Simulation summary

| Formula | Symmetry | System | Theory | Remark | Result |
|---|---|---|---|---|---|
| the gas-phase dissociative electron attachment e⁻ + HfCp2Me2 → HfCpMe2⁻ + Cp | - | - | PBE0-D3(BJ)//ωB97X-D3(BJ) | not checked against measurements | minimum energy thermochemically required for the reaction at 0 K 4.11 eV |
| yttrium- and titanium-doped Pca2_1 Hf0.5Zr0.5O2 with the two dopants on 6.25% and 3.12% of the cation sites respectively and 1.56% of the O sites vacant for charge compensation | - | stress-free, single Zr15Hf14Y2TiO63 special quasirandom structure, collective polarization reversal through the nonpolar tetragonal intermediate | HSE06 on r2SCAN+rVV10 geometries | - | calculated E_gap (at the transition state) 4.52 eV |
| amorphous InGaZnO4 containing an O_i defect | - | site forming a peroxide in charge state 0, one O bonded to Ga (1.88 Å) and Zn (2.07 Å), the other to two Zn (2.00 and 2.22 Å) | HISS | a learned potential made the glass; not checked against measurements, and a related check on crystals missed; one site in one model; includes a lasting rearrangement of the glass | transition level ε(0/2-) measured down from the CBM 1.53 eV; transition level ε(0/2-) measured from the VBM 1.96 eV |
| amorphous In-Ga oxide (In:Ga = 3:1) | - | O atom (neighbours Ga at 1.86 Å (which has 4 O), In at 2.20 Å (5 O), In at 2.20 Å (6 O), In at 2.25 Å (5 O)), defect-free, quenched sample 4, 1 eV broadening, energy scale calibrated to ZnO's measured peak | r2SCAN with a full core hole | such values missed their lab check; a learned potential made the glass | X-ray absorption onset E_onset at the O K edge (0.25 Mb criterion) 532.16 eV; spectral centroid E_c of the oxygen K-edge absorption in the range 528 to 548 eV 538.24 eV; E_peak (O K-edge XAS, peak 1 of 2) 534.5 eV; energy position of oxygen K-edge XANES peak 2 of 2 538.8 eV |
| a single N adatom on Co(0001) | - | - | transition-state theory on r2SCAN+rVV10 with RPBE's prefactor | this method missed its lab check on barriers | site-to-site jump frequency per path along the easiest direction at 25 °C 3.6e+08 s⁻¹; site-to-site jump frequency per path along the easiest direction at 100 °C 2.8e+09 s⁻¹; site-to-site jump frequency per path along the easiest direction at 250 °C 2.9e+10 s⁻¹; site-to-site jump frequency per path along the easiest direction at 400 °C 1.1e+11 s⁻¹ |
| a regular Si-Si bond with added H and OH near the interface of nitrided SiO2 on Si(001) | - | 1.2 Å into the Si from interface 1 | HSE06 | one site in one model; its rebonding leaves an atom further out short of a bond; the defect moves or rebonds away from this site | total spin magnetisation in charge state -1 1 Bohr magnetons; largest atomic Hirshfeld spin population, on Si, charge state -1 0.52 Bohr magnetons |
| ruthenium | P63/mmc | [-12-10] step (for a miscut toward (0001)) on the (10-11) surface, one-layer step derived from non-reconstructed vicinal (20-23), 10.8 Å terraces capped by a narrowly spaced plane pair, energetically preferred edge termination at the PBEsol level, its lowest-coordination site being Ru with 7 nearest neighbors, results for the Ru atom having 7 neighbors inside a 3.15 Å radius | PBEsol | - | z − z_bulk (z along the outward normal of the vicinal surface) -0.15 Å; mean signed deviation of bond lengths from their bulk values -2.9 %; occupied d-band center relative to the Fermi level -2.63 eV |
| AlN in the amorphous state | - | reaction Al-N + H2O → Al-OH + H-N of one molecule with one Al-N bond, single typical site: bond length 1.87 Å, Al under attack with 4 N neighbors, departing N with 3 Al neighbors and angles to the bond of 110° and 114° | rev-vdW-DF2 on r2SCAN+rVV10 geometries | the same calculation in r2SCAN+rVV10 missed its lab check on reaction energies; a learned potential made the glass; other bonds change too; the search is unsure in glasses with a metal; the molecule falls apart with no barrier; the attacked bond doesn't fully break | overall reaction energy from the free gas molecule and guest-free glass to the product (negative if downhill) 0.30 eV |